[PBE0@PBE] orthorhombic CsTlP2S6 in Imm2, +2.4% biaxial strain parallel to (100), zero out-of-plane strain: calculated VBM–CBM gap = 3.58 eV
[PET-OMat-S (machine-learned potential)] monoclinic TiSnPt2S8 in C2/m: volume per atom = 21.5 Å³ per atom
[PET-OMAD-S (machine-learned potential)] tetragonal Ga4NP3 in P-4m2, shear strain of +6.75% between the [100] and [001] directions (remark: without LO-TO splitting): highest phonon wavenumber at q = 0 (without LO–TO splitting) = 475 1/cm
[DFT (PBEsol)] monoclinic Li2FeO3 in C2/m, -2% isotropic strain within the (001) plane: net magnetic moment μ = 0.33 μB per atom
[DFT (PBEsol)] tetragonal Al3InN4 in I4/mmm: calculated VBM–CBM gap = 2.23 eV
[MACE-MPA-0 (machine-learned potential)] TiCoGe in P-62m, -0.8% biaxial strain in the (0001) plane: volume per atom = 13.7 Å³ per atom
[rev-vdW-DF2] Ge4SSe2Te in Pm, -1% uniaxial strain along [010]: lattice constant a = 4.492 Å, b lattice parameter = 3.884 Å, unit-cell edge length c = 11.10 Å, density ρ = 5.214 g/cm3, average nearest-neighbour interatomic distance = 2.557 Å, d_min(Se–first shell) = 2.578 Å
[r2SCAN meta-GGA] trigonal Hf4Ti2CN5 in P-3m1: density ρ = 11.16 g/cm3, average nearest-neighbour interatomic distance = 2.210 Å, lattice constant a = 3.093 Å, unit-cell edge length c = 16.01 Å, mean distance d_avg of the 6 nearest atoms from the Ti site = 2.190 Å